{"compound": "monoclinic Li3CrO4", "space_group": "Pc", "method": "r2SCAN+U shifted to the HSE06 gap", "refractive index n along [100] at λ = 589 nm": 1.94, "refractive index along the b axis at 589 nm": 1.95, "index of refraction at 589 nm for light polarized perpendicular to the ab-plane": 1.96}
{"compound": "orthorhombic K2NaLuP2", "space_group": "Ibam", "method": "r2SCAN+rVV10 shifted to the HSE06 gap", "refractive index n along [100] at λ = 589 nm": 2.48, "refractive index along the b axis at 589 nm": 2.49, "refractive index nc at 589 nm": 2.69}
{"compound": "C4H8F2O6Pb2S2", "space_group": "C2/c", "method": "r2SCAN shifted to the HSE06 gap with spin–orbit coupling", "refractive index along the b axis at 589 nm": 1.78, "refractive index (589 nm, nearly ⊥ ab plane)": 1.79, "refractive index for 589 nm light polarised at an angle of 3° to the a-axis": 1.80}
{"compound": "monoclinic IrSeI", "space_group": "C2/m", "method": "r2SCAN+rVV10 shifted to the HSE06 gap", "refractive index for 589 nm light polarised at an angle of 11° to the a-axis": 3.64, "index of refraction at 589 nm for light polarized 20° from the c-axis": 4.46, "refractive index along the b axis at 589 nm": 4.65}
{"compound": "Ba3Sr2As3", "space_group": "P63/mcm", "method": "r2SCAN+rVV10 shifted to the HSE06 gap", "RI at 589 nm (polarization ⊥ c)": 3.74, "refractive index nc at 589 nm": 3.88}
{"compound": "triclinic C18H10F2N2O4", "space_group": "P-1", "method": "r2SCAN+rVV10 shifted to the HSE06 gap", "refractive index for 589 nm light polarised at an angle of 39° to the a-axis": 1.67, "index of refraction at 589 nm for light polarized 35° from the c-axis": 2.35, "index of refraction at 589 nm for light polarized 55° from the c-axis": 2.44}
{"compound": "orthorhombic (H3O)HSO4", "space_group": "P2_12_12_1", "method": "r2SCAN+rVV10 shifted to the HSE06 gap", "refractive index n along [100] at λ = 589 nm": 1.56, "refractive index along the b axis at 589 nm": 1.53, "refractive index nc at 589 nm": 1.58}
{"compound": "Cu2HfTe3", "space_group": "C2/m", "method": "r2SCAN shifted to the HSE06 gap", "refractive index along the b axis at 589 nm": 3.67, "refractive index for 589 nm light polarised at an angle of 47° to the a-axis": 3.77, "index of refraction at 589 nm for light polarized 38° from the c-axis": 4.49}
{"compound": "rhombohedral PdIrF6", "space_group": "R-3", "method": "r2SCAN shifted to the HSE06 gap", "RI at 589 nm (polarization ⊥ c)": 2.37, "refractive index nc at 589 nm": 2.55}
{"compound": "BaHgGeSe4", "space_group": "Ama2", "method": "r2SCAN+rVV10 shifted to the HSE06 gap", "refractive index n along [100] at λ = 589 nm": 2.65, "refractive index along the b axis at 589 nm": 2.70, "refractive index nc at 589 nm": 2.92}
{"compound": "hexagonal SrSb2O6", "space_group": "P6_3/mcm", "method": "r2SCAN shifted to the HSE06 gap", "RI at 589 nm (polarization ⊥ c)": 1.82, "refractive index nc at 589 nm": 1.77}
{"compound": "monoclinic Li2CeAcTe4", "space_group": "P2/m", "method": "r2SCAN+rVV10 shifted to the HSE06 gap", "refractive index at 589 nm normal to the bc plane": 2.78, "refractive index along the b axis at 589 nm": 2.86, "refractive index nc at 589 nm": 2.86}
{"compound": "monoclinic Ba2B4Se13", "space_group": "P2_1/c", "method": "r2SCAN shifted to the HSE06 gap", "refractive index along the b axis at 589 nm": 2.45, "index of refraction at 589 nm for light polarized 24° from the c-axis": 2.59, "refractive index for 589 nm light polarised at an angle of 38° to the a-axis": 2.95}
{"compound": "CoTaTe2", "space_group": "P3m1", "method": "r2SCAN+rVV10 shifted to the HSE06 gap", "RI at 589 nm (polarization ⊥ c)": 4.16, "refractive index nc at 589 nm": 3.30}
{"compound": "monoclinic CaTe2F10", "space_group": "C2/c", "method": "r2SCAN+rVV10 shifted to the HSE06 gap", "refractive index n along [100] at λ = 589 nm": 1.63, "refractive index along the b axis at 589 nm": 1.63, "index of refraction at 589 nm for light polarized perpendicular to the ab-plane": 1.69}
{"compound": "monoclinic CdOH", "space_group": "C2/m", "method": "r2SCAN+rVV10 shifted to the HSE06 gap", "refractive index for 589 nm light polarised at an angle of 15° to the a-axis": 2.41, "refractive index along the b axis at 589 nm": 2.42, "index of refraction at 589 nm for light polarized 11° from the c-axis": 2.57}